{"formula": "HfGeO4", "sg": "#12", "xc": "SevenNet-0 (machine-learned potential)", "formation energy [eV/atom]": -2.57}
{"formula": "ordered Si0.5Sn0.5", "sg": "#221", "xc": "LAK", "formation energy [eV/atom]": 0.93}
{"formula": "GaGe2BiSe5", "sg": "P3m1", "xc": "DFT (LDA)", "remark": "doubtful: it includes the strain energy of another functional's geometry", "formation energy [eV/atom]": -0.27}
{"formula": "MgCuO2 (magnesium copper oxide)", "sg": "#38", "xc": "DFT-PBE", "formation energy [eV/atom]": -1.60}
{"formula": "ordered Sc0.5In0.5N", "sg": "#141", "xc": "SevenNet-0+D3(BJ) (machine-learned potential)", "formation energy [eV/atom]": -1.00}
{"formula": "ordered In0.25Ga0.75N", "sg": "#187", "xc": "MACE-MPA-0 (machine-learned potential)", "formation energy [eV/atom]": -0.10}
{"formula": "Pb2Si3C3Sn2", "sg": "#156", "xc": "rVV10", "formation energy [eV/atom]": 0.36}
{"formula": "ordered Mg3P1.5As0.5", "sg": "#166", "xc": "DFT-PBEsol", "formation energy [eV/atom]": -0.47}
{"formula": "NbMoCr2N2 (niobium molybdenum chromium nitride)", "sg": "#99", "xc": "RPBE", "remark": "doubtful: it includes the strain energy of another functional's geometry", "formation energy [eV/atom]": -0.38}
{"formula": "ordered In0.5Ga0.5Se0.5Te0.5", "sg": "#8", "xc": "DFT (LDA)", "remark": "doubtful: it includes the strain energy of another functional's geometry", "formation energy [eV/atom]": -0.39}
{"formula": "Nb2S5 (niobium sulfide)", "sg": "#139", "xc": "DFT-PBE", "formation energy [eV/atom]": -0.54}
{"formula": "Cd6S3Te2Se", "sg": "#157", "xc": "revTPSS", "remark": "doubtful: it includes the strain energy of another functional's geometry", "formation energy [eV/atom]": -0.46}
{"formula": "ordered HgSe0.25Te0.75", "sg": "#160", "xc": "r2SCAN+D3(BJ)", "remark": "doubtful: it includes the strain energy of another functional's geometry", "formation energy [eV/atom]": -0.16}
{"formula": "Ca4Co4GeSi2", "sg": "#63", "xc": "DFT-PBE", "formation energy [eV/atom]": -0.39}
{"formula": "ZrTi2VSi8 (zirconium titanium vanadium silicide)", "sg": "#25", "xc": "DFT-PBEsol", "formation energy [eV/atom]": -0.61}
{"formula": "FeMn2CGa", "sg": "#123", "xc": "DFT-PBE", "formation energy [eV/atom]": -0.13}
{"formula": "Al3P2As", "sg": "#156", "xc": "MACE-MPA-0 (machine-learned potential)", "formation energy [eV/atom]": -0.58}
{"formula": "CdTiO3", "sg": "R3c", "xc": "DFT-PBE", "formation energy [eV/atom]": -2.23, "expt.": "CdTiO3 (phase not stated): formation enthalpy = -1231 kJ/mol (298 K)"}
{"formula": "ordered W0.5Mo0.5Se2", "sg": "#6", "xc": "DFT (LDA)", "formation energy [eV/atom]": -0.53}
{"formula": "W4AlC3 (tungsten aluminum carbide)", "sg": "#194", "xc": "DFT-PBE", "formation energy [eV/atom]": 0.13}
{"formula": "51R-SiC", "xc": "DFT-r2SCAN", "remark": "doubtful: it includes the strain energy of another functional's geometry", "formation energy [eV/atom]": -0.36, "expt.": "SiC (phase not stated): formation enthalpy = -65.29 kJ/mol (298.15 K)"}
{"formula": "zinc-blende SiGe", "sg": "F-43m", "xc": "MS2", "remark": "doubtful: it includes the strain energy of another functional's geometry", "formation energy [eV/atom]": 0.04}
{"formula": "GaNbS2Se2", "sg": "#10", "xc": "DFT-PBEsol", "remark": "doubtful: it includes the strain energy of another functional's geometry", "formation energy [eV/atom]": -0.63}
{"formula": "Hf2Ti2TaN5 (hafnium titanium tantalum nitride)", "sg": "#160", "xc": "SevenNet-0 (machine-learned potential)", "formation energy [eV/atom]": -1.62}
{"formula": "Ga2BAs2Sb", "sg": "#8", "xc": "DFT-PBE", "formation energy [eV/atom]": -0.01}
{"formula": "B4N3As", "sg": "#187", "xc": "PBE+D3(BJ)", "formation energy [eV/atom]": 0.23}
{"formula": "ordered Hf0.25Ti0.75S2", "sg": "#8", "xc": "r2SCAN+D3(BJ)", "remark": "doubtful: it includes the strain energy of another functional's geometry", "formation energy [eV/atom]": -1.50}
{"formula": "WN (tungsten nitride)", "sg": "#194", "xc": "SevenNet-0 (machine-learned potential)", "formation energy [eV/atom]": -0.26, "expt.": "WN (δ, WC-type, P-6m2): formation enthalpy = -24.5 kJ/mol, or -0.127 eV/atom (298 K)"}
{"formula": "ordered Cs0.5Na0.5NbO3", "sg": "#123", "xc": "MACE-MPA-0 (machine-learned potential)", "formation energy [eV/atom]": -2.43}
{"formula": "AgP2 (silver phosphide)", "sg": "#14", "xc": "PBE+D4", "formation energy [eV/atom]": -0.04, "expt.": "formation enthalpy = -43.3 kJ/mol (298.15 K)"}
{"formula": "SnZnO2 (tin zinc oxide)", "sg": "#99", "xc": "revPBE+D3", "remark": "doubtful: it includes the strain energy of another functional's geometry", "formation energy [eV/atom]": -1.08}
{"formula": "NbSSe", "sg": "#187", "xc": "DFT-PBE", "remark": "doubtful: it includes the strain energy of another functional's geometry", "formation energy [eV/atom]": -0.94}